| Compound | Symmetry | System | Theory | Defect formation enthalpy ΔHf [eV] |
|---|---|---|---|---|
| TaWMo14 | P4/mmm | neutral Mo vacancy (site 1 of 5), 32-atom cell, from the pure elements | PET-MAD-S 1.6 (machine-learned potential) | 3.14 |